Simulation summary

DFT (r2SCAN) predicts that Ti4NiInN2 (space group P-6m2, hexagonal) has an E_f of -1.1 eV per atom.